DFT results

## Mg$_2$Ni$_2$In (Immm)
DFT-r2SCAN results
average volume of magnesium atoms by Bader partitioning: 6.3 Å³
average volume of nickel atoms by Bader partitioning: 22.4 Å³
average volume of indium atoms by Bader partitioning: 24.7 Å³

## Zn$_5$Al (P4/mmm)
DFT-r2SCAN results
average volume of zinc atoms by Bader partitioning: 14.8 Å³
average volume of aluminum atoms by Bader partitioning: 14.0 Å³

## CsMgPO4·6H2O (P63mc)
r2SCAN+rVV10 results
average volume of cesium atoms by Bader partitioning: 38.5 Å³
average volume of magnesium atoms by Bader partitioning: 4.6 Å³
average volume of hydrogen atoms by Bader partitioning: 1.5 Å³
average volume of phosphorus atoms by Bader partitioning: 2.8 Å³
average volume of oxygen atoms by Bader partitioning: 17.4 Å³

## Ti$_5$MoMn$_6$ (Immm)
DFT-r2SCAN results
average volume of titanium atoms by Bader partitioning: 10.0 Å³
average volume of molybdenum atoms by Bader partitioning: 16.3 Å³
average volume of manganese atoms by Bader partitioning: 15.7 Å³

## Cu₂HgSnTe₂Se₂ (C2, No. 5)
r2SCAN+rVV10 results
average volume of copper atoms by Bader partitioning: 16.2 Å³
average volume of mercury atoms by Bader partitioning: 27.7 Å³
average volume of tin atoms by Bader partitioning: 24.4 Å³
average volume of tellurium atoms by Bader partitioning: 35.9 Å³
average volume of selenium atoms by Bader partitioning: 29.5 Å³

## Cm(SO$_4$)F (Pnma)
DFT-r2SCAN results
mean atomic basin volume of curium from Bader analysis: 16.7 Å³
average volume of sulfur atoms by Bader partitioning: 3.5 Å³
average volume of oxygen atoms by Bader partitioning: 15.7 Å³
average volume of fluorine atoms by Bader partitioning: 16.2 Å³

## CaSc$_2$Au$_2$ (P4/mbm)
DFT-r2SCAN results
average volume of calcium atoms by Bader partitioning: 15.4 Å³
average volume of scandium atoms by Bader partitioning: 13.0 Å³
average volume of gold atoms by Bader partitioning: 35.2 Å³

## FeCo4Zn (Cmmm)
DFT-r2SCAN results
average volume of iron atoms by Bader partitioning: 11.2 Å³
average volume of cobalt atoms by Bader partitioning: 11.5 Å³
average volume of zinc atoms by Bader partitioning: 11.2 Å³

## Sr3Al2Sb4 (C2/m)
r2SCAN+rVV10 results
average volume of strontium atoms by Bader partitioning: 21.2 Å³
average volume of aluminum atoms by Bader partitioning: 12.0 Å³
average volume of antimony atoms by Bader partitioning: 48.7 Å³

## Ca2GaSi (P21/m)
DFT-r2SCAN results
average volume of calcium atoms by Bader partitioning: 15.6 Å³
average volume of gallium atoms by Bader partitioning: 33.2 Å³
average volume of silicon atoms by Bader partitioning: 35.8 Å³

## Sc$_6$O$_2$N (R-3)
DFT-r2SCAN results
average volume of scandium atoms by Bader partitioning: 16.8 Å³
average volume of oxygen atoms by Bader partitioning: 12.7 Å³
average volume of nitrogen atoms by Bader partitioning: 14.8 Å³

## YVMnGe$_2$ (I-4m2)
DFT-r2SCAN results
average volume of yttrium atoms by Bader partitioning: 15.9 Å³
average volume of vanadium atoms by Bader partitioning: 13.0 Å³
average volume of manganese atoms by Bader partitioning: 14.8 Å³
average volume of germanium atoms by Bader partitioning: 23.1 Å³